Simulation summary

Formula & Symmetry & Case & Functional & Remark & Result \\
\hline
Ta₃MoS₆Se₂ & Imm2 & - & r2SCAN+D3(BJ) & - & density of states within about 0.4 eV of the Fermi level 0.497 states/eV per atom \\
Pd₃Au₂In₂ & R3̄m & mercury-for-gold substitution, 1 of 8 replaced & r2SCAN & - & density of states within about 0.4 eV of the Fermi level 0.329 states/eV per atom \\
MgScIr₄Ga₂ & P4/mmm & tin-for-gallium substitution (site 2 of 2), 25% Sn doping & r2SCAN+SOC & - & density of states within about 0.4 eV of the Fermi level 0.151 states/eV per atom \\
Zn₃Ga₂Ge₃N₈ & Cmm2 & - & v2-sregTM & - & density of states within about 0.4 eV of the Fermi level 0.038 states/eV per atom \\
La₂Rh₂Pd₄B & P4/mmm & neutral palladium-site vacancy (13-fold site), 36-site supercell & r2SCAN+SOC & - & density of states within about 0.4 eV of the Fermi level 0.194 states/eV per atom \\
rock-salt tantalum carbide & Fm3̄m & germanium-for-carbon substitution, 1 of 27 replaced & optB86b-vdW & - & density of states within about 0.4 eV of the Fermi level 0.321 states/eV per atom \\
ScZrRuGa & P4mm & titanium-for-scandium substitution, 1 of 8 replaced & r2SCAN+SOC & - & density of states within about 0.4 eV of the Fermi level 0.407 states/eV per atom \\
ordered Hf₀.₈Zr₀.₂C & I4/mmm & neutral native hafnium interstitial, 50-site supercell & HSE06 & - & density of states within about 0.4 eV of the Fermi level 0.119 states/eV per atom \\
Pt₅AlSn & P4/mmm & - & rSCAN & - & density of states within about 0.4 eV of the Fermi level 0.471 states/eV per atom \\
Sr3CaAl8 & Cm & neutral Sr vacancy (next to 12 Al, 3 Ca and 1 Sr), 36-atom cell & PBEsol & - & density of states within about 0.4 eV of the Fermi level 0.506 states/eV per atom \\
Hf₃C₂N & P3̄m1 & neutral nitrogen-site vacancy, 54-site supercell & r2SCAN+SOC & - & density of states within about 0.4 eV of the Fermi level 0.153 states/eV per atom \\
rock-salt zirconium carbide & - & cadmium-for-zirconium substitution, 25% Cd doping & LAK & - & density of states within about 0.4 eV of the Fermi level 0.309 states/eV per atom \\
Cu₅AlP & P4/mmm & tellurium-for-phosphorus substitution, 1 of 4 replaced & r2SCAN-L & - & density of states within about 0.4 eV of the Fermi level 0.323 states/eV per atom \\
TiMnFe₄ & F4̄3m & scandium-for-titanium substitution, 1 of 4 replaced & AM05 & doubtful & density of states within about 0.4 eV of the Fermi level 0.907 states/eV per atom; spin polarisation near the Fermi level 17.85 %; net spin moment of the cell 41.34 μB; largest spin moment on one atom 3.325 μB \\
Y6AuSe5 & C2/m & P substituting for Se (site 3 of 3), 20% P & HSE06 & - & density of states within about 0.4 eV of the Fermi level 0.337 states/eV per atom \\
Al₄Zr₂C₅ & R3̄m & - & optB86b-vdW & - & density of states within about 0.4 eV of the Fermi level 0.170 states/eV per atom \\